wurtzite GaN [P63mc], Ca on Ga's site next to Sc on Ga's site, charge 0, spin 1/2, about C1 symmetry, nucleus: Ga with 4 N at 1.92 to 1.96 Å, 1.96 Å from the atom with the most spin, the lower in isotropic coupling's size of 2 such
functional: HSE06
remark: the isotropic part lacks core polarization
⁶⁹Ga A-tensor eigenvalue of least magnitude: -92.8 MHz
gallium-69 hyperfine parameter along the principal axis of second-strongest coupling: -95.6 MHz
principal value of A(⁶⁹Ga) with the greatest magnitude: -97.7 MHz